Simulation summary

Crystal, Symmetry, Case, experimental value, Method, Result
Mn2CoAgSb2, R3m, on the lattice of Mn2CoCuSb2, -, GGA-PBE, N(E) within ~0.2 eV of EF 0.257 states/eV per atom; spin polarization ratio near the Fermi energy 98.24 %; largest atomic spin magnetic moment 3.623 Bohr magnetons
cubic perovskite strontium cobaltite, Pm-3m, "+2% biaxial strain in the (111) plane, other dimensions held", "SrCoO3 (cubic perovskite, Pm-3m): ordered moment = 2.5 μB (single crystal, for Co, high-pressure synthesis)", GGA-PBEsol, N(E) within ~0.2 eV of EF 0.685 states/eV per atom; spin polarization ratio near the Fermi energy -74.11 %; largest atomic spin magnetic moment 1.837 Bohr magnetons; E(ε) − E(0) 10.26 meV atom⁻¹; average of the two in-plane principal stresses (tension taken as positive) 7.602 GPa